When a nanosheet of Nb3Te2 in No. 139 (1 monolayer) is calculated with LDA (VWN), the D(E) averaged from about 0.2 eV below to about 0.2 eV above EF is 0.494 states/eV per atom. When the point defect In_Ca in rock-salt CaO in No. 225 (substituted fraction x = 1/27) is calculated with vdW-DF-cx, the net spin magnetization integrated over the cell is 0.996 μB and the maximum local spin moment is 0.329 μB. When Mg4Pt2GaSi in P-6m2 is calculated with PBEsol, the lowest optical-branch frequency at the BZ center (negative for an imaginary mode) is 71.26 cm-1. When SnGa2Pt2Y2 in No. 1 is calculated with r2SCAN, the formation energy per atom is -1.0 eV per atom. We ran HSE06 on Au2Rb4O in No. 12 and found that its theoretical largest energy gap near the Fermi level is 1.467 eV and its theoretical HOMO-LUMO gap is 1.467 eV. When AlTiZrSc(100) surface in No. 129 (slab thickness = 6.2 Å) is calculated with MACE-MPA-0 (machine-learned potential), the surface energy σ is 1.5 J/m2. We ran vdW-DF3-opt1 on Nb4Ti2N3 in No. 8 and found that its D(E) averaged from about 0.4 eV below to about 0.4 eV above EF is 0.433 states/eV per atom. We ran HSE06 on AgPt4(110) surface in No. 87 (slab thickness = 13.3 Å) and found that its theoretical VBM–CBM gap is 0.0 eV.